First-principles data

According to DFT-PBEsol, SnMg₂GeO₆ (space group R3) (at 4 GPa) has a change in cell volume of -2.383 %. At the DFT-PBE level, VNaS₂ (space group P3̄m1) shows a mass density of 3.126 g/cm³, an avg. NN distance rNN of 2.561 Å, a cell length a of 3.563 Å, a c-axis lattice parameter of 6.671 Å and a shortest interatomic distance involving V of 2.462 Å.